3C-elemental silver, neutral nitrogen interstitial defect (Nᵢ), relative to the pure elements, supercell of 27 atoms / rev-vdW-DF2 (remark: doubtful: it includes the strain energy of another functional's geometry) / E_f 2.96 eV
Hf₂ZrTi₂N₅ (C2/m), neutral nitrogen vacancy (VN) (next to 2 Hf, 2 Ti and 2 Zr), relative to the pure elements, supercell of 30 atoms / GGA-PBEsol / E_f 3.19 eV
ordered NbAs₀.₂₅P₀.₇₅ (C2), neutral arsenic vacancy (VAs), relative to the pure elements, supercell of 32 atoms / MACE-MPA-0 (machine-learned potential) / E_f 2.70 eV
ordered NbAs₀.₅P₀.₅ (Cm), neutral arsenic antisite on the phosphorus site (AsP) (site 1 of 3), relative to the pure elements, supercell of 36 atoms / PET-MAD-S 1.6 (machine-learned potential) / E_f 0.65 eV
PtPd2 (P-3m1), neutral Pd vacancy (next to 9 Pd and 3 Pt), 24-atom cell, Pd-rich / PET-MAD-S 1.6 (machine-learned potential) / E_f 1.29 eV
YAl2Ge2 (P-3m1), neutral Al-on-Y antisite, 30-atom cell, from the pure elements / GGA-PBEsol / E_f 2.87 eV
2H-tungsten disulphide (P6₃/mmc), neutral tungsten vacancy (VW), 24-atom supercell, S-rich conditions / PBE+D3(BJ) / E_f 3.60 eV
Ga₃V₃N₈ (Pm), neutral nitrogen vacancy (Vac_N) (site 5 of 8), relative to the pure elements, supercell of 28 atoms / GGA-PBEsol / E_f 2.19 eV
Ti2CN (R-3m), neutral C-on-N antisite, 28-atom cell, from the pure elements / DFT-LDA / E_f 2.50 eV
GeSi₄C₄Sn (Cm), neutral silicon vacancy (VSi) (site 3 of 4), relative to the pure elements, supercell of 30 atoms / GGA-PBEsol / E_f -1.25 eV
GeSi₂ (P1̄), neutral silicon vacancy (VSi) (site 3 of 4), 24-atom supercell, Ge-rich conditions / MACE-MPA-0 (machine-learned potential) / E_f 2.07 eV
Ti2SiGe (P2/m), neutral Ge-on-Ti antisite, under +1.5% of biaxial strain in the (001) plane (on the ordered crystal's own axes), 24-atom cell, from the pure elements / PET-OMat-S (machine-learned potential) / E_f 1.79 eV
rock-salt ScN (Fm-3m), neutral C interstitial, 54-atom cell, Sc-rich / GGA-PBEsol (remark: doubtful: it includes the strain energy of another functional's geometry) / E_f 4.33 eV
Mg₂CdZnO₄ (P4/mmm), neutral magnesium vacancy (VMg), relative to the pure elements, supercell of 32 atoms / PET-MAD-S 1.6 (machine-learned potential) / E_f 6.45 eV
GeBiScTe4, neutral Sc vacancy in a sheet, 28-atom cell, from the pure elements / DFT-LDA (remark: doubtful: it includes the strain energy of another functional's geometry) / E_f 4.03 eV
potassium iron trifluoride (I4/mcm), neutral potassium vacancy (VK), relative to the pure elements, supercell of 30 atoms / r²SCAN (remark: doubtful: it includes the strain energy of another functional's geometry) / E_f 1.30 eV
delta-molybdenum mononitride (P6₃mc), neutral molybdenum vacancy (VMo) (site 2 of 2), 32-atom supercell, N-rich conditions / PET-OMAD-S (machine-learned potential) / E_f 0.28 eV
TiMoCN (P3m1), neutral Mo vacancy (next to 3 C and 3 N), 32-atom cell, from the pure elements / PET-OMat-S (machine-learned potential) / E_f 4.59 eV
calcite calcium carbonate, neutral carbon vacancy (VC), relative to the pure elements, supercell of 40 atoms / MACE-MPA-0 (machine-learned potential) / E_f 7.02 eV
Hf₃ZrNb₂N₆ (P3m1), neutral nitrogen vacancy (VN) (site 1 of 6), relative to the pure elements, supercell of 36 atoms / SevenNet-0 (machine-learned potential) / E_f 3.35 eV
moissanite-6H (carborundum), neutral silicon self-interstitial (Siᵢ), 48-atom supercell, C-rich conditions / PET-OMat-S (machine-learned potential) / E_f 8.61 eV
GeO2 (P43212), neutral Ge vacancy, 24-atom cell, O-rich / PBEsol+D3 (remark: doubtful: it includes the strain energy of another functional's geometry) / E_f 6.32 eV
CaBe2Ge2 (P4/nmm), neutral Ge vacancy (5-fold site), 30-atom cell, from the pure elements / MACE-MPA-0 (machine-learned potential) / E_f 2.50 eV
InAlO3 (R32), neutral Al-on-In antisite, 40-atom cell, from the pure elements / GGA-PBE / E_f -3.40 eV
Hf₈C₅ (R3̄m), neutral carbon vacancy (VC) (site 3 of 3), 26-atom supercell, C-rich conditions / PET-OMat-S (machine-learned potential) / E_f 2.19 eV
MgCdF4 (Cmmm), neutral Mg vacancy, under +1.5% of biaxial strain in the (010) plane ({110} on the underlying tetragonal axes), 24-atom cell, from the pure elements / PBE+D3 (remark: doubtful: it includes the strain energy of another functional's geometry) / E_f 12.57 eV
KNa4Cl5 (Immm), neutral H interstitial, 30-atom cell, from the pure elements / GGA-PBEsol / E_f 2.32 eV
CuAu-ordered GaAlN2 (P-4m2), neutral Ga-on-Al antisite, 32-atom cell, from the pure elements / MACE-MPA-0 (machine-learned potential) / E_f 1.85 eV
ScInCS (P3m1), neutral C vacancy, 36-atom cell, from the pure elements / AM05 (remark: doubtful: it includes the strain energy of another functional's geometry) / E_f -0.50 eV
WGeSi (C2/m), neutral tungsten vacancy (VW), relative to the pure elements, supercell of 36 atoms / PET-OMAD-S (machine-learned potential) / E_f 2.57 eV
SnGeSb₂Te₅ (Cm), neutral tin vacancy (VSn), relative to the pure elements, supercell of 36 atoms / r²SCAN / E_f 1.15 eV
1T-niobium disulphide (P3̄m1), neutral sulfur self-interstitial (Sᵢ), 27-atom supercell at +1% equibiaxial strain parallel to (0001), Nb-rich growth conditions / PET-OMat-S (machine-learned potential) (remark: doubtful: it includes the strain energy of another functional's geometry) / E_f 4.39 eV